DFT results

crystal; space group; method; volume [Å³ per atom]
YAuAgMg; F-43m, No. 216; r2SCAN-L; 20.9